tetragonal ZnAu2GeSe4 (#121) by LDA → density of states within about 0.2 eV of the Fermi energy 0.099 states/eV per atom
Ni3Sn (I4/mmm) by r2SCAN+rVV10 → density of states within about 0.2 eV of the Fermi energy 0.604 states/eV per atom, Fermi-surface average of v_F 4.176 10⁵ m/s
monoclinic Ta6O (#12), +2.4% biaxial strain in the (001) plane, other dimensions held by optB88-vdW → density of states within about 0.2 eV of the Fermi energy 0.554 states/eV per atom
NbTaMo4 (Cmmm), +1.5% shear strain between [100] and [001] by HISS → density of states within about 0.2 eV of the Fermi energy 0.329 states/eV per atom, strain energy 1.836 meV/atom, shear stress σ_s 2.460 GPa
monoclinic Fe9Ge (#12) by PBEsol → density of states within about 0.2 eV of the Fermi energy 0.917 states/eV per atom, spin polarization ratio near the Fermi energy -0.04 %, isotropic shear modulus μ (Hill approximation) 90.88 GPa, isotropic Young's modulus in the Voigt–Reuss–Hill (VRH) scheme 234.7 GPa, maximum spin magnetic moment on a single atom 2.344 Bohr magnetons, Poisson's ratio (Hill) 0.291
monoclinic W3Ta2Zr (#10) by HSE06 → density of states within about 0.2 eV of the Fermi energy 0.751 states/eV per atom
rhombohedral BiSnCuTe (#160) by MS-PBEl → density of states within about 0.2 eV of the Fermi energy 0.142 states/eV per atom
CuAg3 (P-6m2) by LDA → density of states within about 0.2 eV of the Fermi energy 0.287 states/eV per atom, isotropic shear modulus μ (Hill approximation) 37.93 GPa, isotropic Young's modulus in the Voigt–Reuss–Hill (VRH) scheme 104.9 GPa, elastic modulus C11 201.2 GPa, elastic modulus C12 142.8 GPa, elastic modulus C13 99.17 GPa
Sn3Ge4C (P3m1), +2% uniaxial strain along [0001], other dimensions held by r2SCAN (remark: doubtful) → density of states within about 0.2 eV of the Fermi energy 0.112 states/eV per atom
orthorhombic Sr3BaSiGe3 (#25) by PBEsol → density of states within about 0.2 eV of the Fermi energy 0.349 states/eV per atom
tetragonal RhEuSi (#129) by HSE06 (remark: doubtful: it relaxed to a cell whose proportions differ from the given one's by over 8%) → density of states within about 0.2 eV of the Fermi energy 0.372 states/eV per atom, spin polarization ratio near the Fermi energy -8.34 %, isotropic shear modulus μ (Hill approximation) 35.80 GPa, isotropic Young's modulus in the Voigt–Reuss–Hill (VRH) scheme 82.67 GPa, elastic modulus C11 156.8 GPa, elastic modulus C12 52.45 GPa
cubic BiNiHf (#216), -1.5% biaxial strain in the (110) plane by HSE06 → density of states within about 0.2 eV of the Fermi energy 0.431 states/eV per atom, Fermi-surface average of v_F 6.444 10⁵ m/s, strain energy 4.695 meV/atom, direction-averaged in-plane stress σ_ip (positive for tension) -2.709 GPa
Ga2AlN2Sb (Cm) by HSE06 → density of states within about 0.2 eV of the Fermi energy 0.165 states/eV per atom
Pb2ZnSnSe4 (P2/m) by HSE06 → density of states within about 0.2 eV of the Fermi energy 0.026 states/eV per atom
orthorhombic Mo5Ti (#65), on the lattice of VMo5 by LDA (VWN) → density of states within about 0.2 eV of the Fermi energy 0.473 states/eV per atom
trigonal Al3NiPtRh (#156) by HISS → density of states within about 0.2 eV of the Fermi energy 0.365 states/eV per atom
BaAu2Cu3 (P6/mmm) by r2SCAN+SOC → density of states within about 0.2 eV of the Fermi energy 0.368 states/eV per atom
tetragonal GaHg3Sr (#107) by r2SCAN → density of states within about 0.2 eV of the Fermi energy 0.411 states/eV per atom
B2 ruthenium aluminide, -1.2% uniaxial strain along [001] by TASK → density of states within about 0.2 eV of the Fermi energy 0.711 states/eV per atom, Fermi-surface average of v_F 6.210 10⁵ m/s, direction-averaged Drude plasma frequency 8.377 eV, free-carrier plasma energy in the ab plane 8.360 eV, c-axis Drude plasma frequency 8.411 eV, mean ρ_0 × λ over crystal directions 5.473 10⁻¹⁶ Ω m²
orthorhombic CrTi5 (#65) by HSE12s → density of states within about 0.2 eV of the Fermi energy 0.808 states/eV per atom
NbMoSeTe3 (P3m1) by optB86b-vdW → density of states within about 0.2 eV of the Fermi energy 0.629 states/eV per atom
hexagonal hafnium monosulfide (#194), on the lattice of TiS by AM05+SOC → density of states within about 0.2 eV of the Fermi energy 0.320 states/eV per atom, Fermi-surface average of v_F 4.574 10⁵ m/s
tetragonal NiLaSiN (#129) by PBEsol → density of states within about 0.2 eV of the Fermi energy 0.490 states/eV per atom, isotropic shear modulus μ (Hill approximation) 71.00 GPa, isotropic Young's modulus in the Voigt–Reuss–Hill (VRH) scheme 184.1 GPa, elastic modulus C11 213.2 GPa, elastic modulus C12 107.7 GPa, elastic modulus C13 110.5 GPa
orthorhombic TaHf3CN3 (#71) by rev-vdW-DF2 → density of states within about 0.2 eV of the Fermi energy 0.283 states/eV per atom
Ti2RuZn (P4/mmm) by MS1 → density of states within about 0.2 eV of the Fermi energy 0.382 states/eV per atom, Fermi-surface average of v_F 3.174 10⁵ m/s
Nb2Te (P4/nmm) by HSE06+D3(BJ) → density of states within about 0.2 eV of the Fermi energy 0.501 states/eV per atom
rhombohedral Sn4SiGe5 (#160), at 2 GPa by PBEsol → density of states within about 0.2 eV of the Fermi energy 0.122 states/eV per atom
hexagonal MoZrTi2N4 (#187) by HSE06 → density of states within about 0.2 eV of the Fermi energy 0.512 states/eV per atom
rhombohedral Cu3Co (#166) by OFR2 → density of states within about 0.2 eV of the Fermi energy 0.537 states/eV per atom, Fermi-surface average of v_F 5.009 10⁵ m/s, spin polarization ratio near the Fermi energy -41.93 %, maximum spin magnetic moment on a single atom 1.702 Bohr magnetons
tetragonal InCuSc2 (#123), at 1 GPa by r2SCAN-L → density of states within about 0.2 eV of the Fermi energy 0.763 states/eV per atom, Fermi-surface average of v_F 3.268 10⁵ m/s
orthorhombic NbV3N4 (#25) by r2SCAN → density of states within about 0.2 eV of the Fermi energy 0.123 states/eV per atom
CuAl2-type iron digermanide, -0.8% uniaxial strain along [001] by r2SCAN → density of states within about 0.2 eV of the Fermi energy 0.391 states/eV per atom, spin polarization ratio near the Fermi energy -8.44 %, maximum spin magnetic moment on a single atom 1.984 Bohr magnetons, strain energy 0.690 meV/atom, uniaxial stress σ (positive in tension) -2.034 GPa; vs measured: unstrained FeGe2 (I4/mcm): ordered moment = 1 μB (for Fe, 4.2 K, approximate)